Simulation summary

| Formula | Symmetry | System | Functional | Remark | Result |
|---|---|---|---|---|---|
| WO2 | Pbcn | on the lattice of TiO2 | HSE06 | - | theoretical bandgap energy 0.00 eV |
| YPdGeSi | Cmcm, no. 63 | (010)-plane biaxial strain: +1% | r2SCAN | - | a-axis lattice constant 4.137 angstrom; length of lattice vector b 17.12 angstrom; c 4.248 angstrom; volumetric mass density 6.536 g/cm³; average nearest-neighbor distance 2.613 angstrom; minimum first-shell distance around Si 2.412 angstrom |
| Cs2H2Te | C2/c, no. 15 | (010)-plane biaxial strain: +1% | r2SCAN | - | electron effective mass 0.59 m₀ |
| Cu3Ag2In intermetallic | C2, no. 5 | - | SevenNet-0 (machine-learned potential) | doubtful: it relaxed to a cell whose proportions differ from the given one's by over 8% | G_Hill 17.75 GPa; Young's modulus E in the Hill approximation 50.29 GPa; Poisson's ratio (Voigt–Reuss–Hill average) 0.416; longitudinal acoustic velocity (polycrystalline average) 3.664 km s⁻¹; polycrystalline shear wave velocity 1.388 km s⁻¹; Debye temperature derived from elastic moduli 187.4 K |
| TiMoAs2 (titanium molybdenum arsenide) | Pmc21, no. 26 | ε_[001] = -1%, uniaxial | r2SCAN | - | a-axis lattice constant 3.436 angstrom; length of lattice vector b 6.426 angstrom; c 6.040 angstrom; volumetric mass density 7.314 g/cm³; average nearest-neighbor distance 2.505 angstrom; minimum first-shell distance around Ti 2.495 angstrom |
| Pb3Sn2Se5 | I4/mmm | - | r2SCAN | - | a-axis lattice constant 4.327 angstrom; c 30.60 angstrom; volumetric mass density 7.268 g/cm³; average nearest-neighbor distance 3.024 angstrom; minimum first-shell distance around Se 2.994 angstrom; maximum distance from Se to its first-shell neighbors 3.145 angstrom |
| Mg2GaBiO6 (magnesium gallium bismuth oxide) | R3, no. 146 | - | MACE-MPA-0 (machine-learned potential) | - | G_Hill 69.21 GPa; Young's modulus E in the Hill approximation 180.2 GPa; C11 261.4 GPa; C12 113.7 GPa; C13 93.16 GPa; C33 243.6 GPa |
| Cs2Rb2KCuP2 | R-3m, no. 166 | - | MACE-MPA-0 (machine-learned potential) | - | C44 3.35 GPa; Poisson's ratio (Voigt–Reuss–Hill average) 0.355; longitudinal acoustic velocity (polycrystalline average) 2.416 km s⁻¹; polycrystalline shear wave velocity 1.145 km s⁻¹; Debye temperature derived from elastic moduli 117.4 K |